Computed values

formula; symmetry; system; method; result
Ti4Ru5Ge; P4/mmm; (101) surface, 11.9 Å film; DFT-r2SCAN; density of states within about 0.2 eV of the Fermi level 0.393 states/eV per atom
HfNb2C3(10-10); P-3m1, trigonal; d_slab = 8.3 Å; DFT (LDA); density of states within about 0.2 eV of the Fermi level 0.369 states/eV per atom
GdCuIn(10-10); P-62m, hexagonal; d_slab = 6.4 Å; DFT-PBEsol; "density of states within about 0.2 eV of the Fermi level 1.427 states/eV per atom; spin polarisation near the Fermi level -34.74 %; largest spin moment on one atom 7.030 μB"
Ru3Co2Ni; P3m1; (11-20) surface, 6.6 Å film; DFT (LDA); "density of states within about 0.2 eV of the Fermi level 1.398 states/eV per atom; spin polarisation near the Fermi level -32.29 %; largest spin moment on one atom 1.833 μB"
CuP4; P21/c, monoclinic; -; DFT (LDA); density of states within about 0.2 eV of the Fermi level 0.345 states/eV per atom
ZrCu2In(1 1 0); Fm-3m, cubic; d_slab = 6.7 Å; SG4; density of states within about 0.2 eV of the Fermi level 0.658 states/eV per atom
Pd4Au3(0 1 0); Immm, orthorhombic; d_slab = 7.9 Å; HISS; density of states within about 0.2 eV of the Fermi level 0.402 states/eV per atom
Ag3CuAl2; P4mm; -; DFT-r2SCAN; density of states within about 0.2 eV of the Fermi level 0.237 states/eV per atom
NbGeAs(1 0 0); P4/nmm, tetragonal; d_slab = 8.9 Å; r2SCAN+D3(BJ); density of states within about 0.2 eV of the Fermi level 0.458 states/eV per atom
orthorhombic PtSi; Pnma; (110) surface, 9.1 Å film; WC; density of states within about 0.2 eV of the Fermi level 0.328 states/eV per atom
TiRhZn(11-20); P-3m1, trigonal; d_slab = 8.7 Å; DFT-HSE06; density of states within about 0.2 eV of the Fermi level 0.463 states/eV per atom
Ba3Ga2Ge2; Immm, orthorhombic; -; DFT-PBEsol; "density of states within about 0.2 eV of the Fermi level 0.456 states/eV per atom; shear modulus (Hill average) 22.58 GPa; Young's modulus (Hill average) 56.14 GPa; Poisson's ratio (Hill average) 0.243; longitudinal speed of sound in a polycrystal 3.472 km/s; transverse speed of sound in a polycrystal 2.023 km/s"
YCuBi2(1 0 0); P4/nmm, tetragonal; d_slab = 9.0 Å; DFT (LDA); density of states within about 0.2 eV of the Fermi level 0.467 states/eV per atom
CaCuAl; -; slab cut parallel to the (100) plane, about 14 Å thick, orientation given in the ordered crystal's axes, with silver in place of the outermost copper; DFT (LDA); density of states within about 0.2 eV of the Fermi level 0.474 states/eV per atom
Zr2Co2Sn(1 0 0); P4/mbm, tetragonal; d_slab = 10.6 Å; SOGGA; density of states within about 0.2 eV of the Fermi level 0.742 states/eV per atom
Mn6FeCo5(0 0 1); Immm, orthorhombic; d_slab = 5.9 Å; vdW-DF-C09; "density of states within about 0.2 eV of the Fermi level 1.270 states/eV per atom; spin polarisation near the Fermi level 30.35 %; largest spin moment on one atom 3.060 μB"